Calculated properties

Compound	Space group	System	Method	Formation energy from the elements [eV atom⁻¹]
In2Al2PNSb2	P3m1	2 + 2 superlattice	PBE	-0.07